First-principles data

compound	space group	case	functional	remark	result
monoclinic NiMn₂PdPt₂Fe₂	C2/m	-	DFT-LDA	-	calculated bandgap 0.00 eV
Pd8In	I4/mmm	-	MS-B86bl	-	D(E) averaged from about 0.2 eV below to about 0.2 eV above EF 1.123 states/eV per atom
Cd3Zn2STe4	Cm	at 1 GPa	GLLB-SC	-	CBM effective mass 0.10 m0
tetragonal Ga₄AgCuNi₆	I4/mmm	+3% biaxial strain in the (100) plane	PET-MAD-S 1.6 (machine-learned potential)	-	energy difference ΔE with respect to the unstrained lattice 16.68 meV/atom; average of the two in-plane principal stresses (tension taken as positive) 6.885 GPa
tetragonal Pt₂Hf	I4/mmm	-	r2SCAN meta-GGA	-	D(E) averaged from about 0.2 eV below to about 0.2 eV above EF 0.504 states/eV per atom; mean Fermi speed 4.530 10⁵ m/s
orthorhombic PtSnO₄	Cmmm	+0.75% biaxial strain in the (100) plane	rev-vdW-DF2	-	cell volume per atom 11.9 Å³ per atom
rhombohedral Cu₃Mg₂SbO₆	R3̄c	-	MACE-MPA-0+D3(BJ) (machine-learned potential)	-	K0 106 GPa
orthorhombic Sn₂Rh	Cmce	+1% uniaxial strain along [100]	HSE06 hybrid DFT	-	energy difference ΔE with respect to the unstrained lattice 0.895 meV/atom; uniaxial stress (tension positive) 1.524 GPa
orthorhombic GeSiO₄	C222₁	+0.5% biaxial strain in the (010) plane	GGA-PBEsol	without LO-TO splitting	highest optical phonon frequency at Γ 1096 cm-1
MgCdHgS3	C222	-	r2SCAN meta-GGA	-	CBM effective mass 0.18 m0
Ba2UZnO6	Fm-3m	-	PBEsol+U	-	cell volume per atom 14.6 Å³ per atom
Cs2PdO2	Immm	on the lattice of Rb2PdO2	GGA-PBEsol	-	CBM effective mass 0.95 m0